Computed values

Task: estimate the HSE06 result for Sc2ZnC2 (I4/mmm).
Answer: total magnetic moment per atom 0.00 Bohr magnetons per atom

Task: estimate the r2SCAN+U result for NaNpO4 (Cmmm).
Answer: total magnetic moment per atom 0.00 Bohr magnetons per atom

Task: estimate the HSEsol result for Ir2Sb2SiTe (P2_1).
Answer: total magnetic moment per atom 0.00 Bohr magnetons per atom

Task: estimate the HSE06 result for ordered Ga0.2Al0.8N (R3m).
Answer: total magnetic moment per atom 0.00 Bohr magnetons per atom

Q: What does r2SCAN+rVV10 give for Al2GeSe (Pmc2_1)?
A: The total magnetic moment per atom is 0.00 Bohr magnetons per atom.

Q: What does r2SCAN+U give for MnSO4 (Cmcm)?
A: The total magnetic moment per atom is 0.00 Bohr magnetons per atom.

Task: estimate the r2SCAN+rVV10 result for CsCu2VTe4 (Ama2).
Answer: total magnetic moment per atom 0.00 Bohr magnetons per atom

Task: estimate the r2SCAN+rVV10 result for CsGe2Br5 (P1).
Answer: total magnetic moment per atom 0.00 Bohr magnetons per atom

Task: estimate the r2SCAN result for Ga5V2 (P4/mbm).
Answer: total magnetic moment per atom 0.00 Bohr magnetons per atom

Q: What does r2SCAN+rVV10 give for AlGe8As (R3m)?
A: The total magnetic moment per atom is 0.00 Bohr magnetons per atom.

Q: What does HSE06 give for O8Pd3Sr2 (R-3m)?
A: The total magnetic moment per atom is 0.00 Bohr magnetons per atom.

Q: What does r2SCAN give for Be2CuGaTe4 (I-42m)?
A: The total magnetic moment per atom is 0.00 Bohr magnetons per atom.

Task: estimate the r2SCAN+U result for Ni6O7 (P-1).
Answer: total magnetic moment per atom 0.00 Bohr magnetons per atom

Task: estimate the r2SCAN+rVV10 result for zinc tin diarsenide (ZnSnAs2) (P-42c).
Answer: total magnetic moment per atom 0.00 Bohr magnetons per atom

Q: What does r2SCAN give for In2MgN4Sn (Pmn2_1)?
A: The total magnetic moment per atom is 0.00 Bohr magnetons per atom.

Q: What does r2SCAN+U give for MnO3Pt (R-3)?
A: The total magnetic moment per atom is 0.00 Bohr magnetons per atom.